MnNiSi (P63/mmc): calculated and measured properties

Lattice constant a. Calculations give 3.907 Å with DFT-PBEsol. Experiment gives 4.04 Å (hexagonal Ni2In type, 1273 K).

Lattice constant c. Calculations give 5.045 Å with DFT-PBEsol. Experiment gives 5.38 Å (hexagonal Ni2In type, 1273 K).